r²SCAN+rVV10 on rescaled rev-vdW-DF2 geometries predicts that Pt substituting for one N atom 4.8 Å below the N-terminated (10-11) surface of TaN in the ε phase (remark: the same calculation in rev-vdW-DF2 missed its lab check on pure metals) has a substitutional formation energy of Pt on the N site relative to bulk Pt and NH3(g) − 3/2 H2 of 7.14 eV.

r²SCAN on HSE06 geometries gives the point defect Hg(Si) in alpha-quartz O2Si (No. 154) (charge -1, spin 1/2, about C2 symmetry, nucleus: O with 1 Si at 1.59 Å and 1 Hg at 1.98 Å, 1.98 Å from the atom with the most spin, mean of 2 alike) (remark: in a test radical the isotropic part was over 25% off the all-electron value) an a_iso(¹⁷O) of -17.9 MHz and a ¹⁷O anisotropic hfi parameter (A∥ − a)/2 of -21.4 MHz.

r²SCAN predicts that the point defect Nb(Si) in 4H-CSi (in its lowest form at each charge) (remark: not checked against measurements) has a defect relaxation volume for q = 0 of 8.6 Å^3, a slope of the defect formation energy versus biaxial strain in the (001) plane (tensile positive) for charge state 0 of -282 meV/%, a strain derivative of the defect formation energy for uniaxial stress along [100] (tensile strain positive), charge state 0, minimum over defect orientations of -124 meV/% and a rate of change of the formation energy with uniaxial-stress tensile strain along [100], q = 0, highest value over orientations of -91 meV/%.

r²SCAN+rVV10 predicts that the band of the antisymmetric Rh-O stretch of O bonded to three Rh (2 modes per cell) at the reacting site after the step OMe* → O* + CH3* (earlier: OMe is adsorbed alone) on Rh(111) with no preadsorbed species (1.0 nm² cell) (remark: the product may have lower forms) has an average length of the stretching bonds of 1.987 Å and a longitudinal interatomic force constant (Cartesian IFC) of the bond of 8.5 eV/Å².